A C atom (bonded to 3 H and Al) of intact adsorbed AlMe3 on clean (110) surface of RuAl (adsorbed at an areal density of 1.00/nm²) was studied in PBEsol ΔSCF on r2SCAN+rVV10 geometries (remark: not checked against measurements), where its C 1s CLS (reference: C bonded to 3 H and Al in TMAl gas, WF of the adsorbate-free surface added) equals -1.48 eV. anatase TiO2:Mg,Ta (4 Mg and 8 Ta at Ti sites, 12-formula-unit cell) (lowest-energy arrangement identified, zero stress, space group P-1) was studied in DFT (LDA) (remark: not checked against measurements), where its calculated E_gap equals 3.36 eV. substitutional Cl at the O site in low-density amorphous InGaZnO4 (ρ = 5.24 g/cm³) (O site originally coordinated by two Ga at 1.84 and 1.84 Å and one Zn at 2.04 Å) was studied in DFT-r2SCAN (remark: a learned potential made the glass; not checked against measurements; one site in one model), where its energy of reaction of ½Cl2 with the oxygen vacancy of charge 0 to give a filled site of charge +1 (Fermi level at the bottom of the conduction band, negative if energetically favourable) equals -1.88 eV and its energy of reaction of ½Cl2 with the oxygen vacancy of charge +2 to give a filled site of charge +1 (Fermi level at the bottom of the conduction band, negative if energetically favourable) equals -2.56 eV. Within r2SCAN-D4//PBE0-D3(BJ), the gas-phase reaction PH2F → PH + HF (remark: not checked against measurements; the program warned about an electronic state; the products need a change of spin) is found to have a Δ‡H at 298 K (one step) of 299.9 kJ/mol. Within transition-state theory on ωB97M-V//r2SCAN+rVV10, the reaction [C6H5S]* + HfCl4 → Cl* + [C6H5S]HfCl3 at a full inhibitor layer of benzenethiol (bound by PhSH + NH2* → C6H5S* + NH3; 3.4 per nm²), less one molecule per cell, on amorphous Si3N4 with 4.3 NH2 and 4.3 NH per nm² (1.16 nm² cell, gas at 10 Pa) (remark: not checked against measurements; an unconfirmed saddle; its edge-sharing tetrahedra may be unusually reactive; one patch of a glass that a learned potential made; the slab has a lower form; with estimated vibrations) is found to have a log10 of the net rate per site in s⁻¹ at 150 °C, ignoring competing reactions of -9.6, a log10 of the net rate per site in s⁻¹ at 250 °C, ignoring competing reactions of -5.7 and a log10 of the net rate per site in s⁻¹ at 350 °C, ignoring competing reactions of -4.9. Within PBEsol on HSE06 geometries, the model's 2 O atoms bonded to three Hf and one In in the amorphous HfO2 in a stack of a-HfO2/a-In3GaZn2O8 stack (remark: atoms' shifts narrowly missed their lab check; one small model of the interface; includes this model's interface dipole) is found to have a mean O 1s chemical shift (initial state) from the average binding energy in the bulk-like region of the amorphous In3GaZn2O8 of 0.33 eV, a lowest value of the initial-state O 1s core-level shift (CLS) with the mean line inside the a-In3GaZn2O8 layer taken as zero of 0.25 eV and a maximum initial-state O 1s core-level shift relative to the mean line inside the amorphous In3GaZn2O8 of 0.40 eV. Within rev-vdW-DF2, Ru(0001) slab with adsorbed cyclo[C(C(C)(CH3))CHCHC(CH3)CHCH] is found to have a Bader charge on the adsorbate (net) of -0.82 e, an adsorption-induced work function change at a coverage of one adsorbate per 1.59 nm² of -0.83 eV and a wavenumber of the stiffest harmonic adsorbate mode of 3075 cm-1. the gas-phase reaction Al(N(CH3)2)3 → AlH(N(CH3)2)2 + CH3NCH2 was studied in transition-state theory on ωB97M(2)//PBE0-D3(BJ) with Lindemann falloff (remark: the same calculation in ωB97M-V missed its lab check on main-group rates), where its common logarithm of the gas-phase rate coefficient in s⁻¹ at 300 °C, N2 pressure 100 Pa equals -3.2. Within DFT-r2SCAN, a W-on-Hf substitution in monoclinic HfO2 (total spin moment of 2 μB in the -2 charge state and 1 μB in the -3 charge state, with a metastable structure in the -3 charge state) (remark: one charge is never the lowest (negative U); the same atoms are lower as another defect; one charge would lose its carrier to a band; from an extrapolated curve; such values missed their lab check) is found to have an E_rel (q = -3, from the q = -2 geometry) of 1.01 eV. Within DFT-HSE06, W on In's site with added H near the interface of amorphous Al2O3 on bixbyite In2O3(001) (0.9 Å into the bixbyite In2O3 from interface 1) (remark: one site in one model; the passivant doesn't stay bonded at the defect; its depth differs with its charge; not checked against measurements) is found to have an energy released on binding a free H atom, with the defect in charge state +3 both before and after of 2.82 eV, an energy released on binding a free H atom, with the defect in charge state +2 both before and after of 1.36 eV, a BE w.r.t. free H atom (EF at bixbyite In2O3 VB edge, positive = bound) of 5.24 eV, a binding energy relative to an isolated H atom with the Fermi level at midgap of bixbyite In2O3 (positive = bound) of 3.94 eV and an energy gain on capture of a neutral H atom from vacuum (Fermi level at the CBM of In2O3 in the bixbyite structure, positive if exothermic) of 2.73 eV. gaseous SiMe(CF3) (name: methyl(trifluoromethyl)silicon) was studied in ωB97M-V without VV10//ωB97X-D3(BJ), where its net dipole moment equals 2.60 D. Within harmonic transition-state theory on r2SCAN+rVV10//rev-vdW-DF2, CH2OH(ads) → HCHO(ads) + H(ads) on the Co(0001) surface (remark: the same calculation in rev-vdW-DF2 missed its lab check on barriers) is found to have a log10 kf(200 °C) in s⁻¹ of 6.4, a log10 kf(300 °C) in s⁻¹ of 7.6, a log10 kf(400 °C) in s⁻¹ of 8.4 and a common logarithm of the rate constant of the back reaction in s⁻¹ per site, at 300 °C and unit coverages of 2.2. Within DFT-HSE06, Zr3NiO (space group Cmcm) (r2SCAN structure, axes a < c < b) is found to have an average Fermi velocity of 4.45 ×10⁵ m/s. the gas-phase dissociative electron attachment e⁻ + AlMe2Ph → AlMe2⁻ + Ph was studied in ωB97M-V//ωB97X-D3(BJ) (remark: not checked against measurements), where its thermodynamic threshold (T = 0 K) equals 3.20 eV. heavily germanium-doped β-Ga2O3 (C2/m) with dopants occupying 8.33% of the gallium sites (3.2×10²¹ atoms/cm³) (periodic supercell, dopant charge state q = 0, site next to 4 O, undoped r2SCAN cell parameters, site point group m, SOC not included) was studied in DFT-r2SCAN (remark: the same calculation in HSE06 missed its lab check; another form is close in energy, and other methods may prefer it), where its calculated Eg(doped) − Eg(undoped), taken between host-like band edges equals -0.292 eV. Within r2SCAN+rVV10//rev-vdW-DF2, the reaction (CH3)3CN* + O* → CH3C(CH2)(CH3)N* + OH* on Mo(321) (remark: the same calculation in rev-vdW-DF2 missed its lab check) is found to have a transition-state energy relative to the separately adsorbed reactants of 1.40 eV. The reaction BuCCH → C6H10(HO)* (in which the surface's Si-O bond parts, with what it took from the surface in brackets; BuCCH = 1-hexyne) on a-SiO2 with a surface OH coverage of 4.1 per nm² (in-plane cell area 1.45 nm², pressure of the gas 10 Pa) was studied in transition-state theory on r2SCAN+rVV10 (remark: this method missed its lab check on sticking probabilities; one patch of a glass that a learned potential made; the slab has a lower form; with estimated vibrations), where its log10 of the net rate per site in s⁻¹ at 150 °C, ignoring competing reactions equals -18.2, its log10 of the net rate per site in s⁻¹ at 250 °C, ignoring competing reactions equals -15.0, its log10 of the net rate per site in s⁻¹ at 350 °C, ignoring competing reactions equals -12.8 and its log10 of the net rate per site in s⁻¹ at 450 °C, ignoring competing reactions equals -11.2. Within r2SCAN-D4/SMD//B3LYP-D4, HF2⁻ attack on a Ge(OH)2F-OGe(OH)3 cluster representing GeO2 with Ge–O bond rupture in aqueous medium (1 M etchant, 3 more waters treated explicitly, associative channel) (remark: this method missed its lab check) is found to have a relative Gibbs energy of TS4 (Ge-O bond breaking, 25 °C, separated reactants set to zero) of -17.6 kJ/mol and a relative free energy of the product complex (PC) at 25 °C, with the sum of the isolated reactants set to zero of -42.7 kJ/mol. Within r2SCAN-D4//ωB97X-D3(BJ), gaseous CoOCl (name: chlorooxocobalt) (remark: not checked against measurements) is found to have a vertical electron affinity of 2.60 eV, an adiabatic electron affinity (EA_a) of 2.62 eV and a VDE of the anion of 2.71 eV. Within B2GP-PLYP-D3(BJ)//ωB97X-D3(BJ), dissociative attachment of a free electron to an isolated RhI molecule producing Rh and I⁻ (remark: not checked against measurements; a ground state's spin is unsure; an atom's spin-orbit lowering may be too small) is found to have a thermodynamic threshold (T = 0 K) of -0.27 eV. Within r2SCAN on r2SCAN+rVV10 geometries, a free-standing (001) film of 6 cation layers cut from polar orthorhombic (Pca21) HfO2 (polar axis c, 1×2 cell, with 2 × (OH⁻ added on the positive face and H⁺ added on the negative face), doped with 1 Al for Hf and 1 F for O per 52 Å² cell, dopants in the outermost cation layer at the polarization's negative face) (remark: not checked against measurements; sensitive to the arrangement of H) is found to have a dopant-induced shift in the vacuum-level step ΔE_vac (P+ surface minus P− surface) of -1.08 eV. Within DFT-r2SCAN, glide on (0001) with slip vector 1/3[-1100] in SiC (space group P6_3mc, No. 186) (4H glide set, stretched 3% along the plane normal, with the work term of the constant normal stress included) is found to have a modulus of the Burgers vector for this slip of 1.777 Å. Within DFT-r2SCAN, an O atom (bonded to 3 In; 3.88 Å from the defect) at an O vacancy (charge 0; the missing O was bonded to 4 In; nearest metals In at 1.8 Å, In at 2.2 Å, In at 2.3 Å, In at 2.4 Å and Ga at 3.6 Å) in amorphous In-Ga oxide (In:Ga = 3:1) (remark: such values missed their lab check; a learned potential made the glass; the sign means little, as η is near 1) is found to have an oxygen-17 quadrupolar coupling C_Q of -3.73 MHz and a ηQ of 0.90. the aqueous-phase attack of the OH⁻ ion that cleaves the Si–N bond of SiF3-NHSiH3 (a cluster representing silicon nitride) (3 additional explicit water molecules, 1 M etchant, associative pathway, not the lowest path found) was studied in LC-ωPBE-D3(BJ)/SMD//B3LYP-D4 (remark: this method missed its lab check; ωB97M-V's Si-N barriers are far below those from measured etch rates), where its Gibbs free energy barrier at 25 °C (largest rise from the reactants or any preceding minimum) equals 62.4 kJ/mol.